monoclinic In₄Se₃S (space group Cm), freestanding sheet, 2 layers | r2SCAN+D3(BJ) | electron band mass 0.19 mₑ
tetragonal PtNi₃Al₄ (110) (space group P4/mmm), 10.2 Å film | r2SCAN+rVV10 | electron work function 4.91 eV
tetragonal Ti₅RuAl₁₀ (space group P4mm) | MACE-MPA-0 (machine-learned potential) | ΔE_f -0.44 eV per atom
GaBP2 (space group P3m1), (11-20) surface, 3.5 Å film | PBEsol | E_vac − E_VBM 5.59 eV